Calculated properties

formula & symmetry & functional & remark & E$_{form}$ [eV atom⁻¹] & experimental value \\
\hline
AuZnIn$_2$ & P6$_3$/mmc & DFT (PBEsol) & - & -0.04 & - \\
SrCd$_2$F$_6$ & P$\bar{3}$1m & DFT (r2SCAN) & - & -3.00 & - \\
CaPd$_2$As$_4$ & I4/mmm & DFT (PBEsol) & - & -0.35 & - \\
TaAl & Cmmm & DFT (r2SCAN) & - & -0.28 & TaAl (phase not stated): formation enthalpy -19.2 kcal/mol (298 K) \\
TaPd$_2$Cu & I4/mmm & DFT (PBEsol) & - & -0.35 & - \\
ZnSnF$_6$ (zinc hexafluorostannate) & P312 & vdW-DF2 & - & -2.57 & - \\
LuAlTa$_2$O$_8$ & Cmmm & WC & - & -3.22 & - \\
SnPb3Ge4Si4 & P1 & DFT (PBEsol) & - & 0.21 & - \\
TiSn$_3$S$_7$Se & R3m & PET-OMat-S (machine-learned potential) & - & -0.56 & - \\
LuScSi & I4/mmm & DFT (PBEsol) & - & -0.65 & - \\
VNb$_2$Pt & P4$_2$/mmc & rSCAN & doubtful: it includes the strain energy of another functional's geometry & -0.38 & - \\
VPd$_3$Se$_4$ & P$\bar{4}$3m & PET-OMat-S (machine-learned potential) & - & -0.48 & - \\
cubic perovskite BaNbO$_3$ & Pm$\bar{3}$m & hybrid DFT (HSE06) & - & -2.90 & - \\
AgZn$_2$AlS$_4$ & I$\bar{4}$2m & r²SCAN+D4 & - & -0.99 & - \\
W$_3$ZnCd$_2$Al$_6$ & Fmmm & hybrid DFT (HSE06) & - & 0.06 & - \\
SrCaZn$_2$Sn$_2$ & P3m1 & DFT (PBEsol) & - & -0.54 & - \\